DFT results

- GeNi4Si in P4/mmm: rev-vdW-DF2 volume 12.9 Å³/atom
- CuIrTa in Imm2: r2SCAN density of states within about 0.2 eV of the Fermi level 0.496 states/eV per atom, mean Fermi velocity 4.891 10⁵ m/s, Drude plasma energy (mean over directions) 4.979 eV, resistivity times mean free path, ρλ (mean over directions) 11.11 10⁻¹⁶ Ω m²
- Ca4S6ScY in C2/m: r²SCAN+SOC formation energy -2.35 eV/atom
- Be2SnGeAs4 in I-4, +1% biaxial strain in the (001) plane: HSE06 (remark: without LO-TO splitting) highest zone-center phonon frequency 543 cm-1
- CsRb2PF6 in R3: mBEEF volume 21.3 Å³/atom
- N2ScY in P2/m: PET-OMAD-S (machine-learned potential) volume 12.7 Å³/atom
- B2CaO6Sr2 in C2/m: r2SCAN highest zone-centre vibration of the computed cell 1265 cm⁻¹
- AuCa2P in Fm-3m: M11-L hole mass (harmonic mean over directions) 0.171 m_e
- In2BP3 in I-4m2, -3.6% biaxial strain in the (001) plane: PET-OMAD-S (machine-learned potential) volume 19.2 Å³/atom
- HO2PbV in P4/mmm: PBEsol (remark: not the ground state; doubtful) shear modulus (Hill average) 60.79 GPa, Young's modulus (Hill average) 157.8 GPa, elastic constant C11 252.1 GPa, elastic constant C12 117.1 GPa, elastic constant C13 83.47 GPa, elastic constant C33 150.7 GPa
- Zr4AgCu in P4/mmm: MACE-MPA-0 (machine-learned potential) lowest optical phonon at the zone centre (negative if imaginary) 73.04 cm⁻¹
- I2O2Pb2Sr in C2/m, +2% biaxial strain in the (001) plane: r²SCAN+rVV10 calculated smallest direct gap 2.854 eV